Simulation summary

CaMgO2 [R-3m] | r2SCAN (remark: without LO-TO splitting) | top optical phonon 529 cm⁻¹
MgCdZn2Se4 [I-42m], (102) surface | r²SCAN+rVV10 | ionization potential 6.09 eV
CdBe2Se3 (310) [Cmc2_1, No. 36] | r²SCAN+rVV10 | surface energy 0.56 J/m²
SrCe2N3 (10-10) [P6_3/mmc, No. 194] | r2SCAN | surface energy 0.91 J/m²
hexagonal YGaO3 [P6_3cm, No. 185] | AMSET (on r²SCAN's bands) | mobility of electrons in the photodiode 146.8 cm²/(V s) | mobility of holes in the photodiode 8.3 cm²/(V s)
SrGeOSe2 [P212121], (102) surface | r²SCAN+rVV10 | surface energy 0.57 J/m²
Ag2Al2Te3S [C2] | r2SCAN | lattice thermal conductivity in its best direction at 300 K by the Boltzmann equation in r2SCAN 1.24 W/(m K)
Zn2GeTe4 [I-42m, No. 121] | r2SCAN | net moment 0.00 μB per atom
monoclinic lanthanum nickel manganese oxide | r2SCAN | density 6.99 g/cm³ | energy above competing phases -45 meV/atom | cohesive energy 6.12 eV/atom
YMoN3 [C2/c, No. 15] | r²SCAN with the gap of HSE06, with independent particles | highest principal long-wave refractive index 2.73 | energy of the single oscillator that stands for its dispersion 5.6 eV
Rb2Ce3O6 [C2/m, No. 12] | r2SCAN | shear modulus 30 GPa | Young's modulus 76 GPa
Ti2AlN MAX phase | linear response in r²SCAN | electron-phonon coupling λ 0.28
LiLa2OsO6 [P2_1/c, No. 14] | r2SCAN | free path beyond which half of the heat is carried at 300 K by the Boltzmann equation in r2SCAN 38.2 nm | share of the heat-carrying phonons' scattering that is by four-phonon collisions at 300 K by the Boltzmann equation in r2SCAN 5.0 %
TaGa2 [Pnma] | r2SCAN | shear modulus 85 GPa | Young's modulus 214 GPa
silver aluminum ditelluride [I-42d, No. 122] | r²SCANh (remark: without LO-TO splitting) | top optical phonon 318 cm⁻¹
MgAl2GeN4 [Pmn2_1, No. 31] | TASK | calculated excess of the least direct gap over the band gap in TASK 0.00 eV